Calculated properties

compound & symmetry & functional & enthalpy of formation [eV/atom] \\
\hline
AuNi2Sn4 & #166 & DFT (PBEsol) & -0.3 \\